Within r2SCAN+rVV10, an N atom (in C8H24N4Ta; bonded to 2 C and Ta; N-C 1.45 to 1.46 Å, N-Ta 1.96 Å; one of 2 alike) of the adsorbed product of the step Ta(NMe2)5 → Ta(NMe2)4* + NMe2* on bare (100)-oriented germanium surface with asymmetric dimers in a primitive (2×2) pattern (coverage 0.78 per nm²) (remark: the product may have lower forms) is found to have a vertical distance above the highest heavy atom of the adsorbate-free surface of 2.7 Å.
An F atom (in C4F5; bonded to C; F-C 1.31 Å; one of 2 alike) of reacted hexafluorobutadiene (split into F (on Hf) and C4F5 (on O)) on hydroxylated monoclinic HfO2(-111), with 2.3 terminal OH, 2.3 bridging OH and 2.3 H2O per nm² (coverage 0.76 per nm²) was studied in r2SCAN+rVV10 (remark: other products may be lower), where its vertical distance above the highest heavy atom of the adsorbate-free surface equals 5.0 Å.
An N atom (bonded to 2 C and Hf; N-C 1.45 to 1.46 Å, N-Hf 2.06 Å) of intact adsorbed Hf(NEt2)4 on Ru(0001), with a quarter layer of O in hcp hollows (2×2) (coverage 0.57 per nm²) was studied in r2SCAN+rVV10, where its vertical distance above the highest heavy atom of the adsorbate-free surface equals 4.4 Å.
Within r2SCAN+rVV10, an N atom (in C6H17N3Zr; bonded to 2 C and Zr; N-C 1.44 to 1.45 Å, N-Zr 2.04 Å; one of 2 alike) of the adsorbed product of the step O-Zr(NMe2)3* + H → O-Zr(NMe2)2(NMeCH2)* + H2 (earlier: Zr(NMe2)4 binds at O-H and loses NMe2 as HNMe2) on α-cristobalite SiO2(101) with 4.9 single silanols per nm² (coverage 0.61 per nm²) (remark: the product may have lower forms) is found to have a vertical distance above the highest heavy atom of the adsorbate-free surface of 2.4 Å.